DFT results

crystal & symmetry & method & result \\
\hline
hexagonal Hf2PdP2 & P6_3/mmc & r2SCAN & nearest neighbours (Pd–P) 2.26 Å; nearest neighbours (Hf–P) 2.62 Å \\
orthorhombic Rb2NaZnAs2 & Ibam & r2SCAN+rVV10 & nearest neighbours (Zn–As) 2.56 Å; nearest neighbours (Na–As) 2.93 Å; nearest neighbours (Rb–As) 3.42 Å \\